Simulation summary

HSE06 on r2SCAN geometries predicts that an In atom (bonded to 6 O; 3.81 Å from the defect) at an O vacancy holding one H (charge -1; as H on metal; the missing O was bonded to 3 In and 1 Ga; nearest metals In at 2.1 Å, In at 2.3 Å, Ga at 2.4 Å, In at 2.6 Å and Ga at 3.7 Å) in non-crystalline InGaZnO4 (remark: such values missed their lab check, which had only other elements; a learned potential made the glass; metals trap two of the electrons, and in HSE06 such forms are almost never as stable as charge +1) has a C_Q(¹¹⁵In) of 163 MHz.
r2SCAN+rVV10 gives H2 adsorbed on Ru(0001) surface covered by a quarter monolayer of oxygen on hcp sites in a (2×2) pattern (surface cell area 1.01 nm²) a closest approach of the molecule's H to any surface Ru atom of 1.75 Å, an adsorption-induced strain of the molecule's most stretched H–H bond of 18 % and a Bader charge of the adsorbate of -0.02 e.
HSE predicts that W on In's site with added H near the interface of amorphous Al2O3 on bixbyite In2O3(001) (6.6 Å into the bixbyite In2O3 from interface 1) (remark: one site in one model; the passivant doesn't stay bonded at the defect; an unsure charge correction; not checked against measurements) has a binding energy (positive if bound) relative to interstitial H 7.3 Å into the bixbyite In2O3 (Fermi level at the VBM of bixbyite In2O3) of -0.28 eV and a binding energy (positive if bound) relative to interstitial H 7.3 Å into the bixbyite In2O3 (Fermi level at mid-gap of bixbyite In2O3) of -0.28 eV.
DD-r2SCAN predicts that the point defect H_i in Si-I (charge-state-specific ground-state geometry) has a trace of the relaxation volume tensor for q = -1, E_F at the VBM of 0.5 Å³, an Ω_rel for q = -1 with E_F at the conduction-band minimum of 3.2 Å³, a ∂E^f/∂ε_biax, (001) plane, tensile ε > 0, q = -1, E_F = VBM of -4 meV/%, a rate of change of the formation energy with uniaxial-stress tensile strain along [110], q = -1, Fermi energy at the valence band edge, lowest value over orientations of -10 meV/% and a max. dE_f/dε over orientations (uniaxial stress ∥ [110], tensile ε > 0, q = -1, E_F = E_VBM) of 6 meV/%.
DD-PBE0 on HSE06 geometries gives V_N–Mg_Si in beta-Si3N4 (charge -2, spin 1/2, on the N site with 3 Si at a mean 1.73 Å, about Cs symmetry, nucleus: N with 3 Si at 1.72 to 1.78 Å, 1.78 Å from the atom with the most spin) an a_iso(¹⁴N) of 7.93 MHz, a dipolar hyperfine coupling T of ¹⁴N (A∥ = A_iso + 2T) of 0.62 MHz, a quadrupolar coupling constant C_Q for nitrogen-14 of -2.37 MHz and a Voronoi spin population of the atom of 0.011 electrons.
PBEsol ΔSCF on r2SCAN+rVV10 geometries gives a surface In atom (bonded to 5 O, and to Cl of the adsorbate; 0.9 Å below the adsorbate-free surface's top heavy atom; one of 2 alike) beside reacted MoO2Cl2 (split into ClMoO2 (on In and O) and Cl (on In)) on clean bixbyite In2O3(111) surface (surface coverage 0.56 nm⁻²) (remark: its lab check passed, but had no case like this; its calibration, in a metal, may not carry over; other products may be lower) an In 3d5/2 core ionization energy (relative to the vacuum level of the surface with no adsorbate, calibrated using one experimental peak) of 449.33 eV.
r²SCAN predicts that an O vacancy near the interface of SiO2 on Si(001) (0.0 Å into the Si from interface 1, total charge 0, reaction: Si-Si + HF → Si-F + H-Si) (remark: one path at one site in one model; an end point may not be fully relaxed; the path dips below its start; the reactants have a lower arrangement; not checked against measurements) has an E_IS − E(site⁰) − E(HF, gas) of -0.08 eV.
r2SCAN+rVV10 gives wurtzite-structure AlN with 8.33% of its cation sites occupied by In ((0001) film, -1% biaxial strain, one Al44In4N48 SQS) (remark: not checked against measurements) an a of 3.107 Å and a cell length c of 5.065 Å.
LAK on r2SCAN geometries predicts that an O atom (bonded to 1 In and 3 Zn; 3.91 Å from the defect) at an O vacancy (charge +2; the missing O was bonded to 2 In and 2 Zn; nearest metals In at 1.6 Å, Zn at 2.8 Å, In at 2.8 Å, Zn at 3.2 Å and Zn at 3.2 Å) in amorphous indium zinc oxide with an atomic In:Zn ratio of 1:3 (remark: such values missed their lab check; a learned potential made the glass; includes a lasting rearrangement of the glass) has a ¹⁷O quadrupolar coupling constant C_Q of -1.55 MHz.
PBE0-D3(BJ)//ωB97X-D3(BJ) predicts that dissociative electron attachment to gas-phase C2H5I yielding CH3CHI⁻ + H (parent molecule: iodoethane) (remark: not checked against measurements) has a 0 K thermochemical limit for the reaction of 3.25 eV.
harmonic transition-state theory on optB88-vdW//rev-vdW-DF2 gives the F-transfer step from adsorbed SiH3F to the W(110) surface, SiH3F* → SiH3* + F* (remark: the same calculation in rev-vdW-DF2 missed its lab check on barriers; it probably has a faster way to split) a log10 of the rate constant of the forward reaction in s⁻¹ at 200 °C of 6.4, a log10 of the rate constant of the forward reaction in s⁻¹ at 300 °C of 7.5, a log10 of the rate constant of the forward reaction in s⁻¹ at 400 °C of 8.3, a log10 of the backward rate constant in site⁻¹ s⁻¹ at 300 °C and unit coverages of 9.5 and a log10 of the reaction probability per gas-surface collision at 300 °C of 0.0.
r2SCAN + transition-state theory with a kT/h prefactor predicts that a Si dangling bond (backed by two Si and one Ge, a model of the Pb1 centre) near the interface of SiO2 on pseudomorphic Si0.75Ge0.25(001) with the in-plane lattice constant of Si (1.0 Å into the Si0.75Ge0.25 from interface 1, total charge -1, reaction: Si-H + H in a bond of the channel → bare Si + H2) (remark: one path at one site in one model; the bonds that change differ from those named; the reactants have a lower arrangement; the same calculation in HSE06 missed its lab check) has a log10 of the ZPE-corrected forward rate constant in s⁻¹ at 125 °C of 0.3 and a log10 of the ZPE-corrected forward rate constant in s⁻¹ at 400 °C of 5.7.
scalar-relativistic r2SCAN gives an isolated neutral As–Ir atom pair (lowest-lying electronic state obtained) a highest occupied molecular orbital energy at a separation of 1.4 Å of -5.35 eV, a highest occupied molecular orbital energy at a separation of 1.5 Å of -5.47 eV, a highest occupied molecular orbital energy at a separation of 1.6 Å of -5.43 eV, a highest occupied molecular orbital energy at a separation of 1.8 Å of -5.12 eV and a highest occupied molecular orbital energy at a separation of 2 Å of -4.97 eV.
ωB97M-V//ωB97X-D3(BJ) predicts that the gas-phase ion-pair formation e⁻ + Sn(nBu)Cl3 → SnCl3⁻ + nBu⁺ (rearranged) + e⁻ (remark: not checked against measurements) has a 0 K thermochemical limit for the reaction of 5.72 eV.
r²SCAN predicts that H interstitial in amorphous In-Ga-Zn-O (In:Ga:Zn = 2:1:1) (defect charge +1, hydroxyl bridging Ga and In via its O, with bonds of 1.89 and 2.22 Å respectively, H to next O 2.4 Å) (remark: a learned potential made the glass; this method's wavenumbers just missed their lab check) has a harmonic O-H stretching frequency of 3758 cm⁻¹, an oxygen–hydrogen bond length of 0.966 Å and a QTAIM charge of H of 0.61 e.
r2SCAN+rVV10 predicts that a surface Si atom (bonded to 3 O, and to Br of the adsorbate; 1.1 Å below the adsorbate-free surface's top heavy atom) beside reacted HfBr4 (split into Br3Hf (on O and Si) and Br (on Si)) on dried a-SiO2 slab with a free OH coverage of 1.4 nm⁻² and strained Si exposed at the surface (surface coverage 0.69 nm⁻²) (remark: one small patch, and a learned potential made the glass; the surface is metastable, as it has a lower form; other products may be lower) has a shortest Si-O bond distance of 1.60 Å, a maximum Si–O bond length of 1.63 Å and a d(Si–Br_ads) of 2.20 Å.
DD-PBE0 on HSE06 geometries gives the point defect Ge_Zr in monoclinic ZrO2 in P2_1/c (charge +1, spin 1/2, about C1 symmetry, nucleus: Ge with 6 O at 1.85 to 2.18 Å, part of the defect, 2.88 Å from the atom with the most spin) (remark: the isotropic part lacks core polarization) an isotropic ⁷³Ge hyperfine constant of -0.43 MHz and an anisotropic ⁷³Ge hyperfine coupling constant b (A∥ = a + 2b) of -0.09 MHz.
r2SCAN on r2SCAN+rVV10 geometries gives a free-standing (001) slab of polar orthorhombic (Pca21) HfO2 with 3 cation layers (polar c axis, 1 O²⁻ moved from the negative face to the positive face per 1×2 surface supercell of 52 Å²) (remark: not checked against measurements; it may have no barrier to the lower form; only metastable) a surface energy γ (mean of both faces) of 2.11 J/m², an excess energy over the monoclinic bulk crystal (space group P21/c) of 1211.7 meV per cation, a formation energy per surface charge pair, referenced to the bare film (negative values are favorable) of -2.145 eV and a vacuum level difference between the polar faces (positive minus negative) of 0.77 eV.
optB88-vdW//rev-vdW-DF2 predicts that the decomposition of chemisorbed or physisorbed AlH(CH3)2Cl to surface-bound AlH(CH3)2 and Cl on Al/Ir-terminated IrAl(110) (remark: the same calculation in rev-vdW-DF2 missed its lab check; a bond is so stretched that an adsorbate may be little more than its pieces) has a barrier height from the adsorbed reactant to the transition state of 0.39 eV.
RPBE//rev-vdW-DF2 gives SiBr2Cl* decomposition to SiBr2* + Cl* on the Si termination of C49-TiSi2(021) in the a < c < b cell setting (remark: the saddle has no imaginary mode on a rigid slab; the barrier may be too low, as DFT didn't follow the whole path) a barrier height from the adsorbed reactant to the transition state of 0.61 eV.
RPBE//r2SCAN+rVV10 gives the reaction IrCl2* + PMe3(g) → IrCl2(PMe3)* at the added Ir atom (originally bonded to 3 Ir) on Ir(111) + adatom (1.59 nm² supercell) (remark: not checked against measurements; a state may be metastable) an energy of reaction for ligand uptake of -1.50 eV.
rev-vdW-DF2 predicts that an overlayer of CHC species on the ScSi(010) slab terminated by both Sc and Si atoms (bulk axes c < a < b) (supercell area of 1.16 nm²) (remark: the surface itself rearranges; at best metastable in rev-vdW-DF2; lies above a mixture of thinner and denser layers in rev-vdW-DF2) has a Φ at 8.6 adsorbates per nm² of 3.73 eV and an average net Bader charge on each adsorbate at 8.6 nm^-2 of -1.42 e.
r2SCAN-D4//ωB97X-D3(BJ) gives the gas-phase ion-pair formation e⁻ + AlCl3(PMe3) → AlCl3⁻ + PMe3⁺ + e⁻ (remark: not checked against measurements) a 0 K thermochemical limit for the reaction of 7.68 eV.
RPBE + Boltzmann transport predicts that CrB-type VB (remark: the same calculation in r2SCAN missed its lab check) has a phonon-limited electrical resistivity along a at 373 K of 19.3 μΩ·cm, a b-axis phonon-limited resistivity at 373 K of 12.7 μΩ·cm, an electron-phonon resistivity at 373 K along [001] of 12.9 μΩ·cm and a direction-averaged phonon-limited resistivity at 373 K of 14.4 μΩ·cm.